Simulation summary

## Al-terminated Al$_{3}$Ta(110) slab with Ag substituted at one Al site 5.3 Å below the surface
RPBE on rescaled rev-vdW-DF2 geometries results
remark: the same calculation in rev-vdW-DF2 missed its lab check on pure metals
substitutional energy of Ag at the Al site (μ_Ag and μ_Al from the pure solids): 1.00 eV

## otherwise hydrogen-covered (0001) face of 4H-SiC with bilayer steps, reaction SiHCl3(g) → SiCl3* + H* (dissociative adsorption; SiCl3 goes to the C atom and H to the Si atom) at an atom of a step's edge and the lower terrace's nearest (bare C and bare Si), surface supercell of 2.62 nm²
r²SCAN+rVV10 results
Si-C bond length of the newly formed bond in the product: 1.93 angstrom
H-Si bond length of the newly formed bond in the product: 1.48 angstrom

## Al(CH3CH(CH2)CH3)(Me-amd) adsorbed on Al/Ir-terminated IrAl(110), Me-amd: N,N'-dimethylacetamidinate
optB88-vdW//rev-vdW-DF2 results
remark: the same calculation in rev-vdW-DF2 missed its lab check
E$_{f}$ (vs. Al(s), CH$_{4}$(g), NH$_{3}$(g), H$_{2}$(g)): 3.09 eV

## the gas-phase dissociative electron attachment e⁻ + CoH(CO)4 → Co(CO)4 + H⁻
r²SCAN-D4//ωB97X-D3(BJ) results
remark: not checked against measurements; the double hybrid and the other functionals disagree
thermochemical threshold at 0 K: 2.00 eV